MoTiH (space group No. 38) was studied in DFT-PBEsol, where its computed VBM–CBM gap equals 0.00 eV. Zr3TiO8 (space group No. 139) (under an applied pressure of 6 GPa) was studied in DFT-r2SCAN, where its computed VBM–CBM gap equals 2.20 eV.